DFT results

- AcVO4 in I41/amd: r2SCAN shifted to the HSE06 gap long-wavelength limit of the optical refractive index n$_∞$ 1.95, optical dielectric constant 3.82, index of refraction at 589 nm 2.00, Δn (long-wavelength limit) 0.149, birefringence at 589 nm 0.162, Abbe coefficient 30
- Ca$_2$Sb$_2$O$_2$Se$_3$ in #12: r2SCAN shifted to the HSE06 gap long-wavelength limit of the optical refractive index n$_∞$ 3.44, optical dielectric constant 11.8, index of refraction at 589 nm 4.48, Δn (long-wavelength limit) 1.650, birefringence at 589 nm 2.890, photon energy hν at the 1 per micron onset of direct absorption 1.09 eV
- Ti$_3$O$_3$N$_2$ in #63: r2SCAN shifted to the HSE06 gap long-wavelength limit of the optical refractive index n$_∞$ 2.62, optical dielectric constant 6.87, index of refraction at 589 nm 2.81, Δn (long-wavelength limit) 0.291, birefringence at 589 nm 0.409, Abbe coefficient 10
- CrFeY$_2$O$_6$ in #14: r2SCAN+U shifted to the HSE06 gap long-wavelength limit of the optical refractive index n$_∞$ 2.15, optical dielectric constant 4.62, index of refraction at 589 nm 2.22, Δn (long-wavelength limit) 0.047, birefringence at 589 nm 0.057, Abbe coefficient 19
- CsCrO₃(OH) in No. 14: r2SCAN shifted to the HSE06 gap long-wavelength limit of the optical refractive index n$_∞$ 1.81, optical dielectric constant 3.28, index of refraction at 589 nm 1.86, Δn (long-wavelength limit) 0.102, birefringence at 589 nm 0.115, Abbe coefficient 22
- Cd$_2$HgTl$_3$F$_9$ in #164: r2SCAN shifted to the HSE06 gap long-wavelength limit of the optical refractive index n$_∞$ 1.75, optical dielectric constant 3.05, index of refraction at 589 nm 1.78, Δn (long-wavelength limit) 0.001, birefringence at 589 nm 0.001, Abbe coefficient 37
- Zn$_2$Ba$_2$FrF$_9$ in #160: r2SCAN shifted to the HSE06 gap long-wavelength limit of the optical refractive index n$_∞$ 1.58, optical dielectric constant 2.50, index of refraction at 589 nm 1.59, Δn (long-wavelength limit) 0.001, birefringence at 589 nm 0.001, Abbe coefficient 86
- NbRhCuGa in F-43m: r2SCAN shifted to the HSE06 gap long-wavelength limit of the optical refractive index n$_∞$ 5.31, optical dielectric constant 28.2, index of refraction at 589 nm 5.37, photon energy hν at the 1 per micron onset of direct absorption 1.31 eV, computed excess of the optical onset over the energy gap 0.79 eV, photon energy hν at the 10 per micron onset of direct absorption 1.32 eV
- TlCsGeI$_4$ in #107: r2SCAN+rVV10 shifted to the HSE06 gap long-wavelength limit of the optical refractive index n$_∞$ 2.64, optical dielectric constant 6.98, index of refraction at 589 nm 2.86, Δn (long-wavelength limit) 0.453, birefringence at 589 nm 0.498, photon energy hν at the 1 per micron onset of direct absorption 1.25 eV
- SnGa$_2$BaSe$_6$ in #15: r2SCAN+rVV10 shifted to the HSE06 gap long-wavelength limit of the optical refractive index n$_∞$ 2.61, optical dielectric constant 6.83, index of refraction at 589 nm 2.90, Δn (long-wavelength limit) 0.234, birefringence at 589 nm 0.397, photon energy hν at the 1 per micron onset of direct absorption 1.59 eV
- Pb$_4$AuRb$_3$ in #59: r2SCAN shifted to the HSE06 gap long-wavelength limit of the optical refractive index n$_∞$ 3.68, optical dielectric constant 13.5, index of refraction at 589 nm 3.67, Δn (long-wavelength limit) 1.229, birefringence at 589 nm 0.757, photon energy hν at the 1 per micron onset of direct absorption 0.95 eV
- MoWMg$_2$O$_6$ in #14: r2SCAN+U shifted to the HSE06 gap long-wavelength limit of the optical refractive index n$_∞$ 2.32, optical dielectric constant 5.38, index of refraction at 589 nm 2.69, Δn (long-wavelength limit) 0.194, birefringence at 589 nm 0.651, photon energy hν at the 1 per micron onset of direct absorption 1.76 eV
- HfMgLa$_2$O$_6$ in #148: r2SCAN shifted to the HSE06 gap long-wavelength limit of the optical refractive index n$_∞$ 2.01, optical dielectric constant 4.05, index of refraction at 589 nm 2.04, Δn (long-wavelength limit) 0.076, birefringence at 589 nm 0.079, Abbe coefficient 45
- WNbCa$_2$N$_5$ in #36: r2SCAN shifted to the HSE06 gap long-wavelength limit of the optical refractive index n$_∞$ 2.63, optical dielectric constant 6.93, index of refraction at 589 nm 2.82, Δn (long-wavelength limit) 0.292, birefringence at 589 nm 0.399, Abbe coefficient 10
- Sr6Bi2Al12O27 in R3: r2SCAN shifted to the HSE06 gap long-wavelength limit of the optical refractive index n$_∞$ 1.74, optical dielectric constant 3.04, index of refraction at 589 nm 1.77, Δn (long-wavelength limit) 0.016, birefringence at 589 nm 0.016, Abbe coefficient 38
- FeKF$_4$ in #62: r2SCAN+U shifted to the HSE06 gap long-wavelength limit of the optical refractive index n$_∞$ 1.49, optical dielectric constant 2.21, index of refraction at 589 nm 1.50, Δn (long-wavelength limit) 0.029, birefringence at 589 nm 0.031, Abbe coefficient 41
- Cd$_6$GeO$_8$ in #225: r2SCAN shifted to the HSE06 gap long-wavelength limit of the optical refractive index n$_∞$ 2.10, optical dielectric constant 4.41, index of refraction at 589 nm 2.20, photon energy hν at the 1 per micron onset of direct absorption 2.87 eV, computed excess of the optical onset over the energy gap 1.44 eV, photon energy hν at the 10 per micron onset of direct absorption 3.45 eV
- GdKFr$_2$At$_6$ in #225: r2SCAN+rVV10 shifted to the HSE06 gap long-wavelength limit of the optical refractive index n$_∞$ 1.90, optical dielectric constant 3.60, index of refraction at 589 nm 1.96, Abbe coefficient 20, photon energy hν at the 1 per micron onset of direct absorption 3.61 eV, computed excess of the optical onset over the energy gap 0.07 eV
- PaLi$_2$Cs$_2$Se$_4$ in #12: r2SCAN+rVV10 shifted to the HSE06 gap long-wavelength limit of the optical refractive index n$_∞$ 2.11, optical dielectric constant 4.45, index of refraction at 589 nm 2.19, Δn (long-wavelength limit) 0.075, birefringence at 589 nm 0.096, photon energy hν at the 1 per micron onset of direct absorption 3.12 eV
- C$_{10}$H$_{10}$N$_2$S$_6$Zn in #15: r2SCAN+rVV10 shifted to the HSE06 gap long-wavelength limit of the optical refractive index n$_∞$ 1.93, optical dielectric constant 3.71, index of refraction at 589 nm 2.00, Δn (long-wavelength limit) 0.234, birefringence at 589 nm 0.282, Abbe coefficient 16
- C7H16NPSi in P21/m: r2SCAN+rVV10 shifted to the HSE06 gap long-wavelength limit of the optical refractive index n$_∞$ 1.69, optical dielectric constant 2.87, index of refraction at 589 nm 1.74, Δn (long-wavelength limit) 0.289, birefringence at 589 nm 0.347, Abbe coefficient 23
- Rb2NaFeO3 in Cmme: r2SCAN+U shifted to the HSE06 gap long-wavelength limit of the optical refractive index n$_∞$ 1.79, optical dielectric constant 3.19, index of refraction at 589 nm 1.83, Δn (long-wavelength limit) 0.014, birefringence at 589 nm 0.014, Abbe coefficient 21
- UGaNaO$_5$ in #15: r2SCAN shifted to the HSE06 gap+SOC long-wavelength limit of the optical refractive index n$_∞$ 1.91, optical dielectric constant 3.65, index of refraction at 589 nm 1.96, Δn (long-wavelength limit) 0.035, birefringence at 589 nm 0.046, Abbe coefficient 24
- CeNa$_2$RbBr$_6$ in #146: r2SCAN+U shifted to the HSE06 gap long-wavelength limit of the optical refractive index n$_∞$ 1.61, optical dielectric constant 2.59, index of refraction at 589 nm 1.63, Δn (long-wavelength limit) 0.001, birefringence at 589 nm 0.001, Abbe coefficient 50
- NpBi$_2$CeO$_8$ in #2: r2SCAN shifted to the HSE06 gap long-wavelength limit of the optical refractive index n$_∞$ 2.54, optical dielectric constant 6.47, index of refraction at 589 nm 3.01, Δn (long-wavelength limit) 0.347, birefringence at 589 nm 0.848, photon energy hν at the 1 per micron onset of direct absorption 2.11 eV
- SrBiSbO6 in P-31c: r2SCAN shifted to the HSE06 gap long-wavelength limit of the optical refractive index n$_∞$ 1.91, optical dielectric constant 3.64, index of refraction at 589 nm 1.96, Δn (long-wavelength limit) 0.089, birefringence at 589 nm 0.099, Abbe coefficient 22
- Mo$_2$WTe$_2$Se$_4$ in #156: r2SCAN+rVV10 shifted to the HSE06 gap long-wavelength limit of the optical refractive index n$_∞$ 3.66, optical dielectric constant 13.4, index of refraction at 589 nm 4.29, Δn (long-wavelength limit) 0.807, birefringence at 589 nm 1.076, photon energy hν at the 1 per micron onset of direct absorption 1.55 eV
- UP₂O₆F₂ in No. 164: r2SCAN+rVV10 shifted to the HSE06 gap long-wavelength limit of the optical refractive index n$_∞$ 1.63, optical dielectric constant 2.66, index of refraction at 589 nm 1.65, Δn (long-wavelength limit) 0.082, birefringence at 589 nm 0.090, Abbe coefficient 55
- SnNp$_2$Rb$_2$Se$_6$ in #12: r2SCAN+rVV10 shifted to the HSE06 gap long-wavelength limit of the optical refractive index n$_∞$ 2.52, optical dielectric constant 6.33, index of refraction at 589 nm 2.61, Δn (long-wavelength limit) 0.408, birefringence at 589 nm 0.409, photon energy hν at the 1 per micron onset of direct absorption 1.46 eV
- Mg$_4$Sb$_2$O$_9$ in #165: r2SCAN shifted to the HSE06 gap long-wavelength limit of the optical refractive index n$_∞$ 1.81, optical dielectric constant 3.27, index of refraction at 589 nm 1.84, Δn (long-wavelength limit) 0.026, birefringence at 589 nm 0.028, Abbe coefficient 44
- Pu$_3$RbCs$_2$F$_{12}$ in #166: r2SCAN shifted to the HSE06 gap long-wavelength limit of the optical refractive index n$_∞$ 1.46, optical dielectric constant 2.14, index of refraction at 589 nm 1.48, Δn (long-wavelength limit) 0.013, birefringence at 589 nm 0.005, Abbe coefficient 30
- C2H7BaO8P in P21/c: r2SCAN+rVV10 shifted to the HSE06 gap long-wavelength limit of the optical refractive index n$_∞$ 1.60, optical dielectric constant 2.55, index of refraction at 589 nm 1.61, Δn (long-wavelength limit) 0.072, birefringence at 589 nm 0.074, Abbe coefficient 67